NiScF6 (R-3); DFT-HSE06; largest magnitude of the magnetisation integrated over one Ni-centred atomic sphere: 2.33 Bohr magnetons
CaPd5Si2 (Immm); DFT-r2SCAN; mean Bader basin volume V_Bader of Ca: 13.8 Å3; mean Bader basin volume V_Bader of Pd: 18.8 Å3; mean Bader basin volume V_Bader of Si: 12.4 Å3
ZnFe2(SeO3)4 (Pc); r²SCAN+U; V_zz(Zn): 4.04 ×10²¹ V/m²; EFG asymmetry parameter η at the Zn site: 0.36; Zn NQCC (absolute value): 11.9 MHz; max. NQR freq. (Zn): 3.49 MHz
SrTiIr2Al (I-4m2); DFT-r2SCAN; imaginary part of the interband dielectric function at 0.5 eV: 66; imaginary part of the interband dielectric function at 0.75 eV: 30; imaginary part of the interband dielectric function at 1 eV: 27; imaginary part of the interband dielectric function at 1.25 eV: 23; imaginary part of the interband dielectric function at 1.5 eV: 16; imaginary part of the interband dielectric function at 2 eV: 21
Cs2WCl4F2 (C2/m); r²SCAN+U+rVV10; calculated band gap: 2.05 eV
Sr2LaPtO6 (P2_1/c); DFT-r2SCAN; DOS at E_F with SOC: 0.50 per eV per atom
Ba2Mn2As2O (C2/m); DFT-r2SCAN; mean net atomic charge of Ba from Bader analysis: 1.37 e; mean net atomic charge of Mn from Bader analysis: 0.90 e; mean net atomic charge of As from Bader analysis: -1.56 e; mean net atomic charge of O from Bader analysis: -1.42 e
BaNi2Si (Pmmn); DFT-r2SCAN; density of states at the Fermi energy: 0.41 per eV per atom
C4H10N4O6 (P2_1/c); r²SCAN+rVV10; stiffness coefficient c44: 4.5 GPa; stiffness coefficient c55: 19.5 GPa; stiffness coefficient c66: 10.5 GPa; stiffness coefficient c15: 18.1 GPa; stiffness coefficient c25: 12.3 GPa; stiffness coefficient c35: 4.7 GPa
NaLi3FeH6 (R-3m); DFT-r2SCAN; V_zz(Na): -2.67 ×10²¹ V/m²; EFG asymmetry parameter η at the Na site: 0.00; Na NQCC (absolute value): 6.70 MHz; max. NQR freq. (Na): 3.35 MHz; V_zz(Li): -0.35 ×10²¹ V/m²; EFG asymmetry parameter η at the Li site: 0.27
ZrNbMoIr (F-43m); DFT-r2SCAN; DOS at E_F with SOC: 0.26 per eV per atom
Sr2Ni2Sn2N (C2/m); DFT-r2SCAN; DOS at E_F with SOC: 0.46 per eV per atom